Calculated properties

Crystal; Space group; Theory; Result
CsScCdPo3; Cmcm; r2SCAN+rVV10; net magnetic moment μ 0.00 μB per atom
Y6TeO12; R-3; r2SCAN meta-GGA; "density 5.49 g/cm³; energy above the lowest-energy combination of other phases -42 meV atom⁻¹; cohesive energy 6.62 eV atom⁻¹"